Simulation summary

TiTaSe in P4/nmm, gap: HSE06, wavelength: 365, period: 100, width: 30, height: 150; Meep, on PBEsol; polarization extinction ratio (PER) of the wire grid at 365 nm: 32.3 dB; wire-grid transmission for the passed polarisation at 365 nm: 65 %
Sr12Co10O27 in P1; Meep, on r2SCAN+U with the gap of HSE06; polarization extinction ratio (PER) of the wire grid at 365 nm: 2.6 dB; wire-grid transmission for the passed polarisation at 365 nm: 90 %
Pd4Au3 in R-3m, gap: HSE06, wavelength: 365, period: 100, width: 30, height: 150; Meep, on PBEsol; polarization extinction ratio (PER) of the wire grid at 365 nm: 21.0 dB; wire-grid transmission for the passed polarisation at 365 nm: 65 %
HfIn in P4/mmm; Meep, on r2SCAN; polarization extinction ratio (PER) of the wire grid at 365 nm: 33.4 dB; wire-grid transmission for the passed polarisation at 365 nm: 65 %
Sc3Cu4Si4 in Immm, gap: HSE06, wavelength: 365, period: 100, width: 30, height: 150; Meep, on PBEsol; polarization extinction ratio (PER) of the wire grid at 365 nm: 30.9 dB; wire-grid transmission for the passed polarisation at 365 nm: 65 %
LuY3N4 in Cmmm; Meep, on r2SCAN with the gap of HSE06; polarization extinction ratio (PER) of the wire grid at 365 nm: 11.6 dB; wire-grid transmission for the passed polarisation at 365 nm: 75 %
gamma-boron; Meep, on r2SCAN with the gap of HSE06; polarization extinction ratio (PER) of the wire grid at 365 nm: 14.3 dB; wire-grid transmission for the passed polarisation at 365 nm: 76 %
CuNiS2 in Cmc21; Meep, on r2SCAN+rVV10; polarization extinction ratio (PER) of the wire grid at 365 nm: 12.7 dB; wire-grid transmission for the passed polarisation at 365 nm: 62 %
BaAg2Sn2 in I4/mmm; Meep, on r2SCAN; polarization extinction ratio (PER) of the wire grid at 365 nm: 24.8 dB; wire-grid transmission for the passed polarisation at 365 nm: 65 %
Fe4Ti2O9 in P1; Meep, on r2SCAN+U with the gap of HSE06; polarization extinction ratio (PER) of the wire grid at 365 nm: 5.8 dB; wire-grid transmission for the passed polarisation at 365 nm: 86 %
InAs2Se6 in C2/c; Meep, on r2SCAN+rVV10; polarization extinction ratio (PER) of the wire grid at 365 nm: 21.1 dB; wire-grid transmission for the passed polarisation at 365 nm: 67 %
NaCu2O2 in Pnma; Meep, on r2SCAN with the gap of HSE06; polarization extinction ratio (PER) of the wire grid at 365 nm: 5.7 dB; wire-grid transmission for the passed polarisation at 365 nm: 85 %
Zr2CuSi4 in Cmcm; Meep, on r2SCAN; polarization extinction ratio (PER) of the wire grid at 365 nm: 36.4 dB; wire-grid transmission for the passed polarisation at 365 nm: 64 %
LuHgIn in P-62m; Meep, on r2SCAN; polarization extinction ratio (PER) of the wire grid at 365 nm: 31.8 dB; wire-grid transmission for the passed polarisation at 365 nm: 70 %
HfTaPd6 in P4/mmm, gap: HSE06, wavelength: 365, period: 100, width: 30, height: 150; Meep, on PBEsol; polarization extinction ratio (PER) of the wire grid at 365 nm: 43.7 dB; wire-grid transmission for the passed polarisation at 365 nm: 63 %
Ra2Mn2Sb2O in P63/mmc; Meep, on r2SCAN+rVV10 with the gap of HSE06; polarization extinction ratio (PER) of the wire grid at 365 nm: 22.8 dB; wire-grid transmission for the passed polarisation at 365 nm: 67 %
Ni7Pt in Fm-3m; Meep, on r2SCAN; polarization extinction ratio (PER) of the wire grid at 365 nm: 23.6 dB; wire-grid transmission for the passed polarisation at 365 nm: 70 %
NaZr2AsTe2 in R-3m; Meep, on r2SCAN; polarization extinction ratio (PER) of the wire grid at 365 nm: 24.9 dB; wire-grid transmission for the passed polarisation at 365 nm: 67 %
Sc12Ni6Si in Im-3; Meep, on r2SCAN; polarization extinction ratio (PER) of the wire grid at 365 nm: 24.1 dB; wire-grid transmission for the passed polarisation at 365 nm: 65 %
Fe5Al6 in Immm; Meep, on r2SCAN+rVV10; polarization extinction ratio (PER) of the wire grid at 365 nm: 26.3 dB; wire-grid transmission for the passed polarisation at 365 nm: 65 %
LiSc4Se5S in C2/m; Meep, on r2SCAN; polarization extinction ratio (PER) of the wire grid at 365 nm: 22.8 dB; wire-grid transmission for the passed polarisation at 365 nm: 68 %
WC-type ZrSe in P-6m2; Meep, on r2SCAN+rVV10; polarization extinction ratio (PER) of the wire grid at 365 nm: 23.9 dB; wire-grid transmission for the passed polarisation at 365 nm: 66 %
Y3GaN in Pm-3m; Meep, on r2SCAN; polarization extinction ratio (PER) of the wire grid at 365 nm: 20.3 dB; wire-grid transmission for the passed polarisation at 365 nm: 64 %
LaTcSi in P4/nmm; Meep, on r2SCAN; polarization extinction ratio (PER) of the wire grid at 365 nm: 30.4 dB; wire-grid transmission for the passed polarisation at 365 nm: 65 %
ScTaRu2 in Fm-3m, gap: HSE06, wavelength: 365, period: 100, width: 30, height: 150; Meep, on PBEsol; polarization extinction ratio (PER) of the wire grid at 365 nm: 44.8 dB; wire-grid transmission for the passed polarisation at 365 nm: 62 %
hcp Sc in P63/mmc, gap: HSE06, wavelength: 365, period: 100, width: 30, height: 150; Meep, on r2SCAN; polarization extinction ratio (PER) of the wire grid at 365 nm: 18.5 dB; wire-grid transmission for the passed polarisation at 365 nm: 63 %
Ti3Fe5P4 in Pm; Meep, on r2SCAN; polarization extinction ratio (PER) of the wire grid at 365 nm: 28.1 dB; wire-grid transmission for the passed polarisation at 365 nm: 65 %
Mg3FeO4 in C2/m; Meep, on r2SCAN+U with the gap of HSE06; polarization extinction ratio (PER) of the wire grid at 365 nm: 0.1 dB; wire-grid transmission for the passed polarisation at 365 nm: 96 %
Sc3TaN4 in Cmmm; Meep, on r2SCAN; polarization extinction ratio (PER) of the wire grid at 365 nm: 8.1 dB; wire-grid transmission for the passed polarisation at 365 nm: 77 %